DFT results

When orthorhombic Mo4N3 in Imm2, No. 44 is calculated with r²SCAN+rVV10, the volume per atom is 10.8 Å^3/atom.